One CO2 molecule in standard-density a-SiO2 network prepared by the bond-switch technique was studied in r²SCAN on r²SCAN+rVV10 geometries (remark: not checked against measurements; the glass is a bond-switching model), where its median Ea for permeation (highest transition state on the easiest route through the glass vs. the free gas, n = 5 cells) equals 0.92 eV and its median Ea for diffusion (highest transition state on the easiest route through the glass vs. the most stable site, n = 5 cells) equals 1.13 eV.